{"formula": "SSeW", "sg": "Pm, No. 6", "case": "-3.6% biaxial strain in (001), no Poisson relaxation", "xc": "PBE+D3(BJ)", "min. optical phonon freq. at Γ (imag. as negative) [cm-1]": 32.51}
{"formula": "InVO4", "sg": "Cmcm", "xc": "DFT (PBEsol)", "min. optical phonon freq. at Γ (imag. as negative) [cm-1]": 101.9, "average electronic part of the relative permittivity": 4.138, "isotropically averaged refractive index n(λ → ∞)": 2.034}
{"formula": "B₆Th", "sg": "Pm-3m, No. 221", "case": "-0.8% equibiaxial strain in (001)", "xc": "MACE-MPA-0 (machine-learned potential)", "min. optical phonon freq. at Γ (imag. as negative) [cm-1]": 141.0}
{"formula": "Ge₉Si", "sg": "Imm2, No. 44", "xc": "PET-OMat-S (machine-learned potential)", "min. optical phonon freq. at Γ (imag. as negative) [cm-1]": 65.65}